First-principles data

Compound & System & Method & Remark & Result \\
\hline
AlAs (F-43m) with Si replacing 3.12% of the Al atoms (6.8×10²⁰ cm⁻³) & periodic dopants in charge state q = 0, undoped lattice parameters from r2SCAN, w/o SOC & LAK on r2SCAN geometries & not checked against measurements & Fermi level position above the CBM (pristine host, same electron density, compensating jellium) 0.300 eV \\
F-43m phase of GaSb with Se-for-Sb substitution at 6.25% of the Sb positions (doping level 1.1×10²¹ cm⁻³) & neutral dopants in a periodic supercell, lattice constants fixed at the undoped r2SCAN+rVV10 values, without SOC & LAK on r2SCAN geometries & not checked against measurements; the Fermi level is uncertain; the sampled k-points may miss some valleys & E$_F$ − E$_{CBM}$ 0.728 eV \\
2H-WS$_2$:Cl (P63/mmc, 6.25% S-site substitution, [Cl] = 2.3×10²¹ cm⁻³) & 3D bulk layered phase, charge-neutral ordered dopants, undoped r2SCAN+rVV10 cell, 3m dopant site, no spin-orbit & r2SCAN on r2SCAN+rVV10 geometries & not checked against measurements; another form is close in energy, and other methods may prefer it & Fermi level position above the conduction band edge of the undoped host in the rigid-band approximation (RBA) at the same electron count 0.272 eV; N(E$_F$) of the undoped host with rigid bands filled to the same electron concentration 1.6e+22 per eV per cm³ \\
GaP (F-43m) with S on 1.56% of the P sites (3.9×10²⁰ cm⁻³) & periodic array of neutral dopants, at the undoped r2SCAN lattice, no spin-orbit coupling & r²SCAN & not checked against measurements; the sampled k-points may miss some valleys & E$_F$ − E$_{CBM}$ 0.133 eV \\
F-43m phase of BP with C-for-B substitution at 6.25% of the B positions (doping level 2.7×10²¹ cm⁻³) & periodic dopants in charge state q = 0, undoped lattice parameters from r2SCAN, w/o SOC & TASK on r2SCAN geometries & not checked against measurements & Fermi level position above the CBM (pristine host, same electron density, compensating jellium) 0.500 eV \\
cubic BN (F-43m) with Ge at 1.56% of the B positions and a dopant density of 1.3 × 10²¹ /cm³ & periodic dopants in charge state q = 0, undoped lattice parameters from r2SCAN, w/o SOC & r²SCAN & not checked against measurements & Fermi level position above the conduction band edge of the undoped host in the rigid-band approximation (RBA) at the same electron count 0.480 eV; N(E$_F$) of the undoped host with rigid bands filled to the same electron concentration 4.4e+21 per eV per cm³ \\
In2O3 (Ia-3) with I on 1.04% of the O sites (4.8×10²⁰ cm⁻³) & periodic array of neutral dopants, at the undoped r2SCAN lattice, no spin-orbit coupling & LAK on r2SCAN geometries & not checked against measurements & E$_F$ − E$_{CBM}$ 0.809 eV \\
α-Ga$_2$O$_3$ (R-3c) with 1.56 at.% of the Ga sublattice occupied by Si (6.5×10^20 cm^-3) & periodic dopants in charge state q = 0, undoped lattice parameters from r2SCAN, w/o SOC & TASK on r2SCAN geometries & not checked against measurements & E$_F$ − E$_{CBM}$ 0.821 eV \\
GaSb (F-43m) with S on 1.56% of the Sb sites (2.7×10²⁰ cm⁻³) & periodic array of neutral dopants, at the undoped r2SCAN+rVV10 lattice, no spin-orbit coupling & r²SCAN & not checked against measurements & Fermi level position above the conduction band edge of the undoped host in the rigid-band approximation (RBA) at the same electron count 0.424 eV; N(E$_F$) of the undoped host with rigid bands filled to the same electron concentration 1.9e+21 per eV per cm³ \\
MgZnO$_2$ (Pmc2₁) with Si replacing 3.12% of the Zn atoms, a dopant density of 6.6×10²⁰ cm⁻³ & ordered alloy, neutral dopants in a periodic supercell, undoped r2SCAN lattice parameters, without SOC & LAK on r2SCAN geometries & not checked against measurements & Fermi level position above the CBM (pristine host, same electron density, compensating jellium) 1.087 eV \\
GaSb (F-43m) with Se on 3.12% of the Sb sites (5.5×10²⁰ cm⁻³) & periodic array of neutral dopants, at the undoped r2SCAN+rVV10 lattice, no spin-orbit coupling & r²SCAN & not checked against measurements; the Fermi level is uncertain; the sampled k-points may miss some valleys & E$_F$ − E$_{CBM}$ 0.483 eV \\
F-43m phase of ZnSe with I-for-Se substitution at 6.25% of the Se positions (doping level 1.4×10²¹ cm⁻³) & periodic dopants in charge state q = 0, undoped lattice parameters from r2SCAN, w/o SOC & r²SCAN & not checked against measurements; the sampled k-points may miss some valleys & Fermi level position above the CBM (pristine host, same electron density, compensating jellium) 1.354 eV \\